First-principles data

H at the Σ13 (31-40)[0001] STGB in hcp Ru, one solute atom per 0.83 nm² | r2SCAN meta-GGA (remark: not checked against measurements; the host has moments that may be an artifact) | free surface segregation energy of an interstitial solute relative to bulk Ru, solute left in place on cleaving (< 0 when bound): -0.84 eV
gas-phase dissociation MoEt → Mo + C2H5 | PBE0-D3(BJ)//ωB97X-D3(BJ) (remark: not checked against measurements) | energy required to break the bond at T = 0 K: 1.82 eV